First-principles data

Within BEEF-vdW on rev-vdW-DF2 geometries, an ordered monolayer of the sulfonic acid C4H10O3S (R-SO3H → RSO3* + ½ H2, R = butyl) on clean rhodium (111) surface (3.22 molecules per nm², 1 per cell) (remark: not checked against measurements) is found to have a reaction energy per molecule (from the uncoated surface and the gas, negative if favourable) of -0.92 eV and a work function of the uncoated surface of 5.37 eV.